DFT results

Task: estimate the r2SCAN meta-GGA result for Ca₇FeTa₃₂O₈₈ (space group C2, No. 5) (remark: the magnetic order is undecided).
Answer: net magnetic moment μ 0.0 μ_B/atom

Q: What does r2SCAN+U+rVV10 give for Mo₇SeBr₁₆Cl₈ (space group Cm, No. 8)?
A: The net magnetic moment μ is 0.0 μ_B/atom.

Task: estimate the r2SCAN meta-GGA result for Ta₂WSn (space group P4₂/mmc, No. 131).
Answer: net magnetic moment μ 0.0 μ_B/atom

Q: What does r2SCAN meta-GGA give for NaSn3P3 (space group Pmc21)?
A: The net magnetic moment μ is 0.0 μ_B/atom.

Task: estimate the r2SCAN+rVV10 result for YHf2N3 (space group P-3m1).
Answer: net magnetic moment μ 0.0 μ_B/atom

Q: What does r2SCAN+rVV10 give for Ca₃Ni₂Al₉ (space group Immm, No. 71)?
A: The net magnetic moment μ is 0.0 μ_B/atom.

Task: estimate the r2SCAN+U result for FePO₄·H₂O (space group C2/c, No. 15).
Answer: net magnetic moment μ 0.0 μ_B/atom

Q: What does r2SCAN meta-GGA give for thallium bismuth sulfide (space group R-3m, No. 166)?
A: The net magnetic moment μ is 0.0 μ_B/atom.

Task: estimate the r2SCAN+rVV10 result for Halon 1301 (space group P2₁, No. 4).
Answer: net magnetic moment μ 0.0 μ_B/atom

Q: What does HSE06 hybrid DFT give for LiZn₂GaS₄ (space group I-42m, No. 121)?
A: The net magnetic moment μ is 0.0 μ_B/atom.

Q: What does r2SCAN+rVV10 give for Na₂Au₃Zn (space group R-3m, No. 166)?
A: The net magnetic moment μ is 0.0 μ_B/atom.

Task: estimate the r2SCAN meta-GGA result for Ca₃Zn₂Ga₃ (space group Cmcm, No. 63).
Answer: net magnetic moment μ 0.0 μ_B/atom

Task: estimate the HSE06 hybrid DFT result for Ca₃Bi₂Ge₃O₁₂ (space group Ia-3d, No. 230).
Answer: net magnetic moment μ 0.0 μ_B/atom

Q: What does r2SCAN meta-GGA give for BaHf4N6 (space group C2/m)?
A: The net magnetic moment μ is 0.0 μ_B/atom.

Q: What does r2SCAN meta-GGA give for Sc₁₆RhAl₄₇ (space group I4/mmm, No. 139)?
A: The net magnetic moment μ is 0.0 μ_B/atom.

Task: estimate the r2SCAN+rVV10 result for TaReSi (space group P-62m).
Answer: net magnetic moment μ 0.0 μ_B/atom

Task: estimate the r2SCAN+rVV10 result for Hf₂Pt₃ (space group I4/mmm, No. 139).
Answer: net magnetic moment μ 0.0 μ_B/atom

Task: estimate the r2SCAN+rVV10 result for CaHg₂ZnTe₄ (space group I-4, No. 82).
Answer: net magnetic moment μ 0.0 μ_B/atom

Q: What does HSEsol give for Cs₂HgGeTe₄ (space group I-42m, No. 121)?
A: The net magnetic moment μ is 0.0 μ_B/atom.

Task: estimate the r2SCAN+rVV10 result for Ca2CdSe3 (space group P3m1).
Answer: net magnetic moment μ 0.0 μ_B/atom

Q: What does r2SCAN meta-GGA give for CaAu (space group Pm-3m, No. 221)?
A: The net magnetic moment μ is 0.0 μ_B/atom.

Q: What does r2SCAN meta-GGA give for La₁₂Ni₂₃Rh₃₆Cu (space group P-6m2, No. 187)?
A: The net magnetic moment μ is 0.0 μ_B/atom.

Task: estimate the r2SCAN meta-GGA result for Ag₂AlBS₄ (space group I-4, No. 82).
Answer: net magnetic moment μ 0.0 μ_B/atom

Task: estimate the r2SCAN meta-GGA result for CoGa7Si8O28 (space group P1).
Answer: net magnetic moment μ 0.0 μ_B/atom